{"formula": "β-Si₃N₄", "case": "Ag at the Si position, charge -2, spin 1/2, about Cs symmetry", "xc": "PBEsol on HSE06 geometries", "total silver spin population [electrons]": 0.37, "total nitrogen spin population [electrons]": 0.58, "total silicon spin population [electrons]": 0.05}